First-principles data

Within AM05, rhombohedral Cu<sub>4</sub>Pt in R-3m, #166 (remark: doubtful: it includes the strain energy of another functional's geometry) is found to have a formation energy of -0.04 eV/atom.

Within rSCAN, orthorhombic NbTaNaKO<sub>6</sub> in Pmmm, #47 (remark: doubtful: it includes the strain energy of another functional's geometry) is found to have a formation energy of -2.80 eV/atom.

Within GGA-PBEsol, Sn2GeC in I212121 is found to have a formation energy of 0.54 eV/atom.

tetragonal ordered Mg<sub>0.5</sub>Cd<sub>0.5</sub>S in P4/mmm, #123 was studied in GGA-PBEsol, where its formation energy equals -0.99 eV/atom.